## AlB2-type titanium diboride in #191, (10-10) biaxial strain, ε_∥ = +2.4%, ε_⊥ = 0
HSE06 results
remark: without LO-TO splitting
ω_max(Γ): 903 cm^-1

## RbKZn2P2 in P-3m1
optB86b-vdW results
remark: without LO-TO splitting
ω_max(Γ): 313 cm^-1

## V2MoAu in #123
PET-OMAD-S (machine-learned potential) results
remark: without LO-TO splitting
ω_max(Γ): 282 cm^-1

## Ni3SnN in #221
MACE-MPA-0 (machine-learned potential) results
remark: without LO-TO splitting
ω_max(Γ): 412 cm^-1